hexagonal La2O3 in P-3m1, Se on O's site, on the 1a site with 6 La + 6 O neighbours at a mean 2.94 Å; HSE06 (remark: this charge state isn't settled); nearest-neighbour Se–O distance, charge state +6 1.70 angstrom; displacement of Se from the lattice site in charge state +6 0.13 angstrom; nearest-neighbour Se–O distance, charge state +2 1.85 angstrom; displacement of Se from the lattice site in charge state +2 0.03 angstrom; nearest-neighbour Se–La distance, charge state 0 2.90 angstrom; displacement of Se from the lattice site in charge state 0 0.00 angstrom